Calculated properties

At the DFT (r2SCAN) level, Mn on Zn's site in ZnInGaO4 (R3m) (ordered model, charge +1, 4 unpaired electrons) shows a distance between Mn and its nearest O neighbour of 1.89 Å, a k_stretch(Mn–O) for the nearest O of 8.6 eV/Å², a Mn–O distance (2nd to 4th nearest O atoms) of 1.98 Å, a bond-stretching force constant between manganese and each of its 2nd to 4th closest oxygen atoms of 4.5 eV/Å², a distance between Mn and its 5th closest O neighbour of 2.05 Å and a bond-stretching force constant k between Mn and its 5th closest O atom of 2.5 eV/Å².